Calculated properties

crystal	space group	system	method	remark	result
SrNi4Sn2	I4/mcm	r2SCAN structure	r²SCAN	-	ρλ along the a axis at constant λ 19.0 ×10⁻¹⁶ Ω m²; ρ₀λ product along c (constant mean free path approximation) 10.4 ×10⁻¹⁶ Ω m²; ρ×λ figure of merit (constant mean free path, from the isotropic average of the conductivity tensor) 14.9 ×10⁻¹⁶ Ω m²
amorphous ZrO2 network	-	reaction Zr-O + H2 → Zr-H + H-O of one molecule with one Zr-O bond, at one 2.16 Å bond picked for a low product, with the attacked Zr bonded to 6 O, and the leaving O to 3 Zr at angles of 101° and 102° to the bond	rev-vdW-DF2 on r2SCAN+rVV10 geometries	barely checked against measurements; a learned potential made the glass; other bonds change too; probably about 0.2 eV too low, to judge by coupled cluster on molecules; the search is unsure in glasses with a metal; the attacked bond doesn't fully break; includes a lasting rearrangement of the glass	E(TS) − E(free molecule) − E(empty glass) 1.27 eV
SiH2F(ads) → SiHF(ads) + H(ads) on the Mo(321) surface	-	-	optB88-vdW//rev-vdW-DF2	the same calculation in rev-vdW-DF2 missed its lab check	activation energy from the adsorbed reactant 0.09 eV
zinc-blende SiGe	-	V_Ge, an ordered alloy, net spin 1 μB at charge -1 and 2 μB at charge -2	HSE06	the same atoms are lower as another defect; the spin is unsure; such values missed their lab check	lattice relaxation energy in charge state -1, starting from the relaxed structure of charge state -2 0.18 eV; Huang–Rhys factor for lattice relaxation after the charge-state change -2 → -1, evaluated in charge state -1 14; accepting-mode phonon energy ħΩ for charge state -1, along the -1/-2 configuration coordinate 13 meV; lattice relaxation energy in charge state -2, starting from the relaxed structure of charge state -1 0.18 eV; Huang–Rhys factor for lattice relaxation after the charge-state change -1 → -2, evaluated in charge state -2 16; accepting-mode phonon energy ħΩ for charge state -2, along the -1/-2 configuration coordinate 11 meV
low-density amorphous InGaZnO4 (4.75 g/cm³)	-	O atom (bonded to 3 In and 1 Ga; 3.66 Å from the defect) at an O vacancy holding one H (charge -1; as H on metal; the missing O was bonded to 1 In, 1 Ga and 1 Zn; nearest metals Zn at 1.6 Å, Ga at 2.0 Å, In at 2.5 Å, Ga at 3.2 Å and Zn at 3.7 Å)	r²SCAN	not checked against measurements; a learned potential made the glass; metals trap two of the electrons, and in HSE06 such forms are almost never as stable as charge +1; without the cell's charged background, about 0.2 eV higher per unit of positive charge; with the core hole its sign may differ	initial-state O 1s core-level binding energy shift relative to the O average in the defect-free film -0.25 eV; initial-state chemical shift of the O 1s XPS binding energy from the same atom's defect-free value -0.82 eV
gas-phase reaction Ge(SiH3)Cl3 → Ge(SiH3)Cl2 + Cl	-	-	a collision-limit estimate on PBE0-D3(BJ)	not checked against measurements	log10 of an upper bound on the high-pressure rate constant in s⁻¹ at 200 °C -23.4; log10 of an upper bound on the high-pressure rate constant in s⁻¹ at 300 °C -16.2; log10 of an upper bound on the high-pressure rate constant in s⁻¹ at 400 °C -11.2
gaseous FeCl(CO)⁻	-	triplet, anion of: carbonylchloroiron	ωB97X-D3(BJ)	-	internuclear separation R(Fe–Cl) 2.210 Å; internuclear separation R(Fe–C) 1.715 Å; C–Fe–Cl angle 180 °
gaseous triphenylbismuth (BiPh3)	-	Bi atom (bonded to 3 C), isolated molecule	PBEsol ΔSCF on r2SCAN+rVV10 geometries	its lab check passed, but lacked some of these elements; its calibration, in a metal, may not carry over	bismuth 4f7/2 ionisation energy referred to the vacuum level and calibrated against one measured line 163.15 eV
amorphous multicomponent oxide with In, Ga and Zn cations in a mole ratio of 5:1:3	-	O atom (bonded to 2 In and 2 Zn; 3.59 Å from the defect) at interstitial H (charge +1; as a hydroxyl; nearest metals Zn at 2.2 Å, Ga at 2.5 Å, In at 2.7 Å, In at 2.7 Å and In at 2.7 Å)	r²SCAN	such values missed their lab check; a learned potential made the glass; the structure isn't a minimum in HSE06	¹⁷O quadrupolar coupling constant C_Q -1.87 MHz; asymmetry parameter of the nuclear quadrupole interaction 0.77
Si	Fd-3m	Li_i at the (111) ESF, charge +1	r2SCAN (VASP)	not checked against measurements	segregation energy at the most favorable site in or next to the fault (negative if bound) -0.136 eV
rearranged F-containing amorphous Al2O3 after adsorption of 5.4 HF/nm²	-	1.11 nm² cell	r2SCAN+rVV10	a rebuilt layer, which a real surface needn't reach; one patch of a glass that a learned potential made	vacuum-level shift ΔE_vac from the unmodified surface, with the slab-interior potential as reference -0.83 eV
amorphous form of Ga2O3	-	O atom (bonded to 3 Ga; 3.52 Å from the defect) at an O vacancy (charge +2; the missing O was bonded to 3 Ga; nearest metals Ga at 1.8 Å, Ga at 2.2 Å, Ga at 2.4 Å, Ga at 2.4 Å and Ga at 3.2 Å)	LAK on r2SCAN geometries	such values missed their lab check; a learned potential made the glass; includes a lasting rearrangement of the glass	¹⁷O quadrupolar coupling constant C_Q 5.51 MHz